First-principles data

PBEsol + Kubo-Greenwood gives randomly distributed Rh vacancies in RhAl [Pm-3m, No. 221] (c = 2.8/100 per lattice site, or 6% relative to Rh sites only, static ions, directional average) (remark: not checked against measurements; the extrapolation to zero broadening is over 20% unsure) an electrical resistivity in the T → 0 limit of 35.4 μΩ-cm and a specific residual resistivity of the defects ρ0/c of 13 μΩ cm per % of sites.

LDA + Kubo-Greenwood on PBEsol geometries predicts that randomly distributed Si_Cu substitutional defects in Cu [Fm-3m, No. 225] (N_defects/N_sites = 5.8/100, static ions, directional average) (remark: not checked against measurements) has an electrical resistivity in the T → 0 limit of 14.5 μΩ-cm and a specific residual resistivity of the defects ρ0/c of 2.5 μΩ cm per % of sites.

PBEsol + Kubo-Greenwood predicts that randomly distributed P_Si substitutional defects in WSi₂ [I4/mmm, No. 139] (c = 3.2/100 per lattice site, or 5% relative to Si sites only, static ions, directional average) (remark: not checked against measurements; over 15% unsure, as the sampled cells differ; the extrapolation to zero broadening is over 20% unsure; the host has few or slow carriers, so it may be off severalfold) has an electrical resistivity in the T → 0 limit of 12.3 μΩ-cm and a specific residual resistivity of the defects ρ0/c of 3.9 μΩ cm per % of sites.

r2SCAN + Kubo-Greenwood on PBEsol geometries gives randomly distributed Zr_Al substitutional defects in Al₃Zr [I4/mmm, No. 139] (Strukturbericht D023, 2.9 defects/100 lattice sites = 4% of Al sites, directional average without thermal displacements) (remark: not checked against measurements) an electrical resistivity in the T → 0 limit of 96.5 μΩ-cm and a specific residual resistivity of the defects ρ0/c of 33 μΩ cm per % of sites.

LDA + Kubo-Greenwood on PBEsol geometries predicts that atomic site-swapping disorder in Al₃Sc [Pm-3m, No. 221] (long-range order parameter S = 0.49, with 1 fully ordered and 0 fully disordered, static lattice, directionally averaged) (remark: not checked against measurements) has an electrical resistivity in the T → 0 limit of 88.9 μΩ-cm.

LDA + Kubo-Greenwood on PBEsol geometries gives randomly distributed Cl_N substitutional defects in ZrN [Fm-3m, No. 225] (c = 2.9/100 per lattice site, or 6% relative to N sites only, static ions, directional average) (remark: not checked against measurements) an electrical resistivity in the T → 0 limit of 16.7 μΩ-cm and a specific residual resistivity of the defects ρ0/c of 5.8 μΩ cm per % of sites.

PBEsol + Kubo-Greenwood gives antisite disorder in Mo3Al [Pm-3n] (long-range order parameter 0.89, where 1 is ordered and 0 random, atoms at rest, averaged over directions) (remark: not checked against measurements) an electrical resistivity in the T → 0 limit of 103 μΩ-cm.

PBEsol + Kubo-Greenwood gives carbon atoms inserted at random interstitial positions in TiSi₂ [Fddd, No. 70] (N_defects/N_sites = 6.2/100, static ions, directional average) (remark: not checked against measurements; a cell changed shape, which a film might not allow) an electrical resistivity in the T → 0 limit of 128 μΩ-cm and a specific residual resistivity of the defects ρ0/c of 21 μΩ cm per % of sites.

LDA + Kubo-Greenwood on PBEsol geometries gives atomic site-swapping disorder in RuAl [Pm-3m, No. 221] (long-range order parameter S = 0.91, with 1 fully ordered and 0 fully disordered, static lattice, directionally averaged) (remark: not checked against measurements; run without spin, though such a defect may be magnetic) an electrical resistivity in the T → 0 limit of 48.7 μΩ-cm.

r2SCAN + Kubo-Greenwood on PBEsol geometries predicts that randomly distributed Al vacancies in ZrAl [Cmcm, No. 63] (c = 6.2/100 per lattice site, or 12% relative to Al sites only, static ions, directional average) (remark: not checked against measurements; run without spin, though such a defect may be magnetic) has an electrical resistivity in the T → 0 limit of 129 μΩ-cm and a specific residual resistivity of the defects ρ0/c of 21 μΩ cm per % of sites.

LDA + Kubo-Greenwood on PBEsol geometries predicts that randomly placed interstitial O atoms in Ni2Si [Pnma] (3.1 per 100 lattice sites, atoms at rest, averaged over directions) (remark: not checked against measurements) has an electrical resistivity in the T → 0 limit of 73.2 μΩ-cm and a specific residual resistivity of the defects ρ0/c of 23 μΩ cm per % of sites.

r2SCAN + Kubo-Greenwood on PBEsol geometries gives randomly distributed Si vacancies in CoSi₂ [Fm-3m, No. 225] (c = 12.1/100 per lattice site, or 18% relative to Si sites only, static ions, directional average) (remark: not checked against measurements; the lattice partly rebuilt itself on relaxing; a cell changed shape, which a film might not allow; not fully relaxed) an electrical resistivity in the T → 0 limit of 291 μΩ-cm and a specific residual resistivity of the defects ρ0/c of 24 μΩ cm per % of sites.

LDA + Kubo-Greenwood on PBEsol geometries gives randomly distributed S_C substitutional defects in TaC [Fm-3m, No. 225] (c = 12.0/100 per lattice site, or 24% relative to C sites only, static ions, directional average) (remark: not checked against measurements) an electrical resistivity in the T → 0 limit of 96.2 μΩ-cm and a specific residual resistivity of the defects ρ0/c of 8.0 μΩ cm per % of sites.

PBEsol + Kubo-Greenwood predicts that randomly distributed Si_W substitutional defects in WC [P-6m2, No. 187] (c = 11.8/100 per lattice site, or 24% relative to W sites only, static ions, directional average) (remark: not checked against measurements; the true value may be far higher, owing to localization; some light atoms bonded to each other) has an electrical resistivity in the T → 0 limit of 399 μΩ-cm and a specific residual resistivity of the defects ρ0/c of 34 μΩ cm per % of sites.

r2SCAN + Kubo-Greenwood on PBEsol geometries gives randomly placed V vacancies in VSi2 [P6222] (3.2 per 100 lattice sites, or 10% of the V sites, atoms at rest, averaged over directions) (remark: not checked against measurements; the host has few or slow carriers, so it may be off severalfold) an electrical resistivity in the T → 0 limit of 198 μΩ-cm and a specific residual resistivity of the defects ρ0/c of 62 μΩ cm per % of sites.

r2SCAN + Kubo-Greenwood on PBEsol geometries gives randomly distributed Al_Ni substitutional defects in Ni₂Al₃ [P-3m1, No. 164] (c = 12.0/100 per lattice site, or 30% relative to Ni sites only, static ions, directional average) (remark: not checked against measurements; many defects may have changed form on relaxing) an electrical resistivity in the T → 0 limit of 80.8 μΩ-cm and a specific residual resistivity of the defects ρ0/c of 6.7 μΩ cm per % of sites.

PBEsol + Kubo-Greenwood predicts that randomly distributed Si vacancies in TaSi₂ [P6₂22, No. 180] (c = 12.2/100 per lattice site, or 18% relative to Si sites only, static ions, directional average) (remark: not checked against measurements) has an electrical resistivity in the T → 0 limit of 186 μΩ-cm and a specific residual resistivity of the defects ρ0/c of 15 μΩ cm per % of sites.

PBEsol + Kubo-Greenwood gives randomly distributed Zr_Si substitutional defects in ZrSi [Cmcm, No. 63] (c = 6.2/100 per lattice site, or 12% relative to Si sites only, static ions, directional average) (remark: not checked against measurements) an electrical resistivity in the T → 0 limit of 167 μΩ-cm and a specific residual resistivity of the defects ρ0/c of 27 μΩ cm per % of sites.

LDA + Kubo-Greenwood on PBEsol geometries predicts that atomic site-swapping disorder in RhSi [Pnma, No. 62] (long-range order parameter S = 0.90, with 1 fully ordered and 0 fully disordered, static lattice, directionally averaged) (remark: not checked against measurements; the host has few or slow carriers, so it may be off severalfold; a cell changed shape, which a film might not allow) has an electrical resistivity in the T → 0 limit of 238 μΩ-cm.

PBEsol + Kubo-Greenwood gives randomly distributed Pt_Ni substitutional defects in NiSi [Pnma, No. 62] (c = 12.0/100 per lattice site, or 24% relative to Ni sites only, static ions, directional average) (remark: not checked against measurements) an electrical resistivity in the T → 0 limit of 21.9 μΩ-cm and a specific residual resistivity of the defects ρ0/c of 1.8 μΩ cm per % of sites.

PBEsol + Kubo-Greenwood gives randomly distributed O_N substitutional defects in W₂N [I4₁/amd, No. 141] (c = 12.0/100 per lattice site, or 36% relative to N sites only, static ions, directional average) (remark: not checked against measurements) an electrical resistivity in the T → 0 limit of 41.2 μΩ-cm and a specific residual resistivity of the defects ρ0/c of 3.4 μΩ cm per % of sites.

LDA + Kubo-Greenwood on PBEsol geometries gives randomly distributed Si vacancies in Mo₃Si [Pm-3n, No. 223] (c = 3.1/100 per lattice site, or 12% relative to Si sites only, static ions, directional average) (remark: not checked against measurements; the extrapolation to zero broadening is over 20% unsure) an electrical resistivity in the T → 0 limit of 27.4 μΩ-cm and a specific residual resistivity of the defects ρ0/c of 8.8 μΩ cm per % of sites.

PBEsol + Kubo-Greenwood gives randomly distributed Si_Rh substitutional defects in Rh [Fm-3m, No. 225] (N_defects/N_sites = 5.8/100, static ions, directional average) (remark: not checked against measurements) an electrical resistivity in the T → 0 limit of 21.2 μΩ-cm and a specific residual resistivity of the defects ρ0/c of 3.7 μΩ cm per % of sites.

PBEsol + Kubo-Greenwood gives CoAl in the amorphous state (melt-quenched, begun with parallel moments, atoms at rest, two spin channels in parallel) (remark: this method missed its lab check on glasses; spin mixing could raise it; a learned potential made the glass) a resistivity at 0 K of 170 μΩ-cm.